SnGeO4 (P-421m) by r²SCANh -> ΔEf -1.81 eV/atom
cesium hexabromotungstate(IV) (No. 139) by r2SCAN -> ΔEf -1.32 eV/atom; vs lab value: Cs2WBr6 (Fm-3m): formation enthalpy -1132 kJ/mol (single crystal, 298 K)